Task: estimate the r2SCAN+rVV10 result for a shorted thin-film capacitor of wurtzite-structured Al₀.₆₇Sc₀.₃₃N(0001) with Si-terminated NiSi₂(111) as top and bottom electrodes (8 cation planes thick, ordered alloy with zigzag chains of the rarer cation, fluorite-type NiSi2 strained to fit the film, abrupt single-domain model, at the interface that the polarization points away from) (remark: not checked against measurements).
Answer: number of contacts per unit area between film Sc and electrode Si atoms 6.0 per nm², minimum distance between Sc in the film and Si in the electrode 2.75 angstrom, avg. contact length, film Sc to electrode Si 2.95 angstrom, number of contacts per unit area between film Sc and electrode Ni atoms 1.2 per nm², minimum distance between Sc in the film and Ni in the electrode 3.22 angstrom and avg. contact length, film Sc to electrode Ni 3.22 angstrom